crystal; space group; system; theory; calculated band gap [eV]
(110)-oriented GaRu3Ti2 surface; #123; 8.6 Å film; HSE06; 0.0
(101)-oriented Ge3MoNb4 surface; #140; 9.0 Å film; PBEsol; 0.0